Calculated properties

MoSSe (space group Pnma, No. 62)
functional: GFN1-xTB (tight binding)
remark: doubtful: it relaxed to a cell whose proportions differ from the given one's by over 8%
DOS within ~0.4 eV of E$_F$: 0.524 states/eV per atom

SnSc$_2$Se$_4$ (space group R-3m, No. 166)
functional: rVV10
remark: without LO-TO splitting
highest Γ-point phonon frequency: 260 cm^-1